First-principles data

* Mg3Ir3Zn2B [P-62m, #189], Ir-193 Mossbauer data: r2SCAN meta-GGA isomer shift at Ir nuclei with respect to a metallic Ir absorber -0.40 mm/s
* RuIrCuSi [F-43m, #216], Ir-193 Mossbauer data: r2SCAN meta-GGA isomer shift at Ir nuclei with respect to a metallic Ir absorber -0.62 mm/s, Ir Mössbauer ΔE_Q 0.00 mm/s